Simulation summary

Pt7Cu in Fm-3m
functional: DFT-r2SCAN
ΔE_f: -0.1 eV atom⁻¹

HfPdGe in P63mc
functional: optB86b-vdW
electronic DOS in a window of about ±0.2 eV centered on the Fermi energy: 0.268 states/eV per atom

tetragonal RuIr3 in I4/mmm
functional: WC
electronic DOS in a window of about ±0.2 eV centered on the Fermi energy: 0.936 states/eV per atom
mean magnitude of the group velocity on the Fermi surface: 6.521 10⁵ m/s

monoclinic CaN6 in P2_1/m
functional: DFT-HSE06
remark: doubtful: two programs disagree under PBEsol
ΔE_f: 0.0 eV atom⁻¹
measured: CaN6 (Fddd): formation enthalpy = 3.5 kcal/mol (298 K)

monoclinic MnVCo6Si4 in C2/m
functional: optB86b-vdW
calculated bandgap energy: 0.0 eV

trigonal MgZn3Se2Te2 in P3m1, 8 GPa
functional: DFT-PBEsol
mean atomic volume: 23 Å^3/atom

tetragonal Ta2VPt in P4/mmm
functional: DFT-HSE06
incompressibility: 236 GPa

Rb3KI4 in Cmmm
functional: r²SCAN+D3(BJ)-ATM
static dielectric constant ε_0: 5

trigonal MgZn7SSe7 in P3m1
functional: DFT (LDA)
conduction-band effective mass: 0.10 m_e

Cd5ZnSe4Te2 in Cm
functional: CAM-B3LYP
calculated bandgap energy: 3.7 eV

PbZn4Se5 in Imm2
functional: PBEsol+D3(BJ)
calculated lowest direct bandgap: 1.553 eV

orthorhombic CdHg2SSe2 in Cmc2_1
functional: DFT-r2SCAN
mean atomic volume: 28 Å^3/atom

NbAs in I41md, +2% biaxial strain in the (110) plane
functional: CHGNet 0.3.0 (machine-learned potential)
energy relative to the unstrained structure: 5.778 meV atom⁻¹
mean in-plane stress σ_∥ (positive = tensile): 2.444 GPa

monoclinic FrRbSeS3 in Cm
functional: DFT-PBEsol
average nearest-neighbor distance for selenium atoms: 2.186 angstrom
average nearest-neighbor distance for sulfur atoms: 2.084 angstrom

orthorhombic Ga5NAs4 in Imm2
functional: DFT-r2SCAN
calculated bandgap energy: 0.0 eV

orthorhombic MgCuZn in Imma
functional: mBEEF
electronic DOS in a window of about ±0.2 eV centered on the Fermi energy: 0.241 states/eV per atom